Computed values

With HSE, we obtain for Sc2GeTe [R3m] a mean atomic volume of 23.5 Å^3/atom.
Calculations on Sr2LuFeO6 [Fm-3m] with r²SCAN (remark: not the ground state) yield a mean atomic volume of 12.6 Å^3/atom.
With GGA-PBEsol, we obtain for KRuF6 [P312] a mean atomic volume of 19.1 Å^3/atom.
With HSE, we obtain for MnCo2Sn3 [Cmmm] (remark: doubtful: it relaxed to a cell whose proportions differ from the given one's by over 8%) a mean atomic volume of 19.6 Å^3/atom.
With HSE, we obtain for ordered In0.5Ga0.25Al0.25Sb [I-4] a mean atomic volume of 31.9 Å^3/atom.
Calculations on BaRa3F8 [Pm-3m] with r2SCAN-L yield a mean atomic volume of 21.1 Å^3/atom.
Calculations on Rh7In [Fm-3m] with PET-OMat-S (machine-learned potential) yield a mean atomic volume of 14.7 Å^3/atom.
Calculations on Ag2HgSnS4 [I-42m] (-1% uniaxial strain along [001]) with HISS yield a mean atomic volume of 24.5 Å^3/atom.